r2SCAN ΔSCF on r2SCAN+rVV10 geometries gives an N atom (bonded to 2 C and Ta; N-C 1.44 Å, N-Ta 2.06 Å) of intact adsorbed Ta(NMe2)5 on bare TiN(100) surface (at a coverage of 0.86/nm²) (remark: not checked against measurements) an initial-state part of the N 1s shift (relative to N bonded to 2 C and Ta in gaseous Ta(NMe2)5, 1.45, 1.45 and 1.98 Å from its heavy neighbours, after adding the adsorbate-free surface's work function) of -0.54 eV.